Calculated properties

Compound	Case	Functional	Remark	Result
amorphous SiO2 with one OH group to six Si (modelled as Si36O75H6)	one NH3 molecule, at one cell's bottleneck, in a ring of 10 Si and 10 O atoms, centred 2.21 Å from the nearest atom of the undisturbed glass, closest contact H to O 2.02 Å, at the transition state	r2SCAN+rVV10	the glass is a bond-switching model; a lower path may be missing	harmonic wavenumber ν̃ of the 7th highest guest mode in a rigid glass matrix 470 cm^-1; harmonic wavenumber ν̃ of the 8th highest guest mode in a rigid glass matrix 460 cm^-1; harmonic wavenumber ν̃ of the 9th highest guest mode in a rigid glass matrix 320 cm^-1; harmonic wavenumber ν̃ of the 10th highest guest mode in a rigid glass matrix 260 cm^-1; harmonic wavenumber ν̃ of the 11th highest guest mode in a rigid glass matrix 200 cm^-1
Si4O5N2 with an amorphous structure	one CO2 molecule, at one cell's bottleneck, in a ring of 8 Si, 3 N and 5 O atoms, centred 1.88 Å from the nearest atom of the undisturbed glass, closest contact C to O 2.39 Å, at the transition state	r2SCAN+rVV10	a learned potential made the glass; for the intact gas, which may also react with the glass	harmonic wavenumber ν̃ of the 7th highest guest mode in a rigid glass matrix 170 cm^-1; harmonic wavenumber ν̃ of the 8th highest guest mode in a rigid glass matrix 160 cm^-1
amorphous hydrogenated carbon (a-C:H) containing 36 at.% hydrogen (C96H54 model)	one HF molecule, at one cell's bottleneck, in a ring of 27 C atoms, centred 1.53 Å from the nearest atom of the undisturbed glass, closest contact H to H 1.69 Å, at the transition state	r2SCAN+rVV10	the glass is a bond-switching model	highest harmonic frequency from the guest-only partial Hessian 3510 cm^-1; 2nd highest harmonic frequency of the guest (host atoms fixed) 570 cm^-1; ω_harm of the guest (3rd highest mode, fixed host) 450 cm^-1; harmonic wavenumber ν̃ of the 4th highest guest mode in a rigid glass matrix 310 cm^-1; harmonic wavenumber ν̃ of the 5th highest guest mode in a rigid glass matrix 190 cm^-1
SiO2 with an amorphous structure	one triplet O2 molecule, at one cell's lowest site, centred 3.25 Å from the nearest atom of the undisturbed glass, closest contact O to O 3.23 Å, at rest	r2SCAN+rVV10	a learned potential made the glass; the search can miss sites where the gas takes an electron or reacts	highest harmonic frequency from the guest-only partial Hessian 1640 cm^-1; 2nd highest harmonic frequency of the guest (host atoms fixed) 60 cm^-1; ω_harm of the guest (3rd highest mode, fixed host) 50 cm^-1; harmonic wavenumber ν̃ of the 4th highest guest mode in a rigid glass matrix 40 cm^-1
a-SiOCN (11 at.% H, Si40O40N18C10H14 supercell)	one HCl molecule, at one cell's bottleneck, centred 1.96 Å from the nearest atom of the undisturbed glass, closest contact H to O 2.07 Å, at the transition state	r2SCAN+rVV10	the glass is a bond-switching model; for the intact gas, which may also react with the glass	highest harmonic frequency from the guest-only partial Hessian 2860 cm^-1; 2nd highest harmonic frequency of the guest (host atoms fixed) 440 cm^-1; ω_harm of the guest (3rd highest mode, fixed host) 240 cm^-1; harmonic wavenumber ν̃ of the 4th highest guest mode in a rigid glass matrix 140 cm^-1; harmonic wavenumber ν̃ of the 5th highest guest mode in a rigid glass matrix 110 cm^-1
amorphous SiCN:H with a hydrogen content of 21 at.% (simulation cell Si46N32C26H28)	one Kr atom, at one cell's lowest site, centred 2.08 Å from the nearest atom of the undisturbed glass, closest contact Kr to H 2.63 Å, at rest	r2SCAN+rVV10	the glass is a bond-switching model; bonds of the glass change	highest harmonic frequency from the guest-only partial Hessian 90 cm^-1; 2nd highest harmonic frequency of the guest (host atoms fixed) 60 cm^-1; ω_harm of the guest (3rd highest mode, fixed host) 40 cm^-1
BPSG with an atomic ratio B:P:Si = 3:2:14 (modeled as Si28B6P4O75)	one HF molecule, at one cell's bottleneck, in a ring of 8 Si, 2 B and 10 O atoms, centred 2.28 Å from the nearest atom of the undisturbed glass, closest contact H to O 1.49 Å, at the transition state	r2SCAN+rVV10	the glass is a bond-switching model; for the intact gas, which may also react with the glass	highest harmonic frequency from the guest-only partial Hessian 3240 cm^-1; 2nd highest harmonic frequency of the guest (host atoms fixed) 1040 cm^-1; ω_harm of the guest (3rd highest mode, fixed host) 720 cm^-1; harmonic wavenumber ν̃ of the 4th highest guest mode in a rigid glass matrix 320 cm^-1; harmonic wavenumber ν̃ of the 5th highest guest mode in a rigid glass matrix 260 cm^-1
a-SiBCN (8 at.% H, Si28B24N54C8H10 supercell)	one NH3 molecule, at one cell's lowest site, centred 1.95 Å from the nearest atom of the undisturbed glass, closest contact N to B 1.61 Å, at rest	r2SCAN+rVV10	the glass is a bond-switching model; for the intact gas, which may also react with the glass	harmonic wavenumber ν̃ of the 7th highest guest mode in a rigid glass matrix 960 cm^-1; harmonic wavenumber ν̃ of the 8th highest guest mode in a rigid glass matrix 900 cm^-1; harmonic wavenumber ν̃ of the 9th highest guest mode in a rigid glass matrix 540 cm^-1; harmonic wavenumber ν̃ of the 10th highest guest mode in a rigid glass matrix 480 cm^-1; harmonic wavenumber ν̃ of the 11th highest guest mode in a rigid glass matrix 360 cm^-1; harmonic wavenumber ν̃ of the 12th highest guest mode in a rigid glass matrix 270 cm^-1